Calculations on Rb2WClI2Br3 (space group Fmm2) (+1% uniaxial strain along [100], other dimensions held) with r2SCAN+SOC yield a mean density of states in a window of roughly ±0.2 eV centred on E_F of 0.952 states/eV per atom. Calculations on AuAg2S2 (space group C2/m) with hybrid DFT (HSE06) yield a mean density of states in a window of roughly ±0.2 eV centred on E_F of 0.105 states/eV per atom. Calculations on tetragonal In3ZnCo4 (space group P4/mmm, No. 123) with DFT-LDA yield a mean density of states in a window of roughly ±0.2 eV centred on E_F of 0.687 states/eV per atom. Calculations on rhombohedral Ag2Se3 (space group R-3m, No. 166) with LDA+SOC yield a mean density of states in a window of roughly ±0.2 eV centred on E_F of 0.495 states/eV per atom.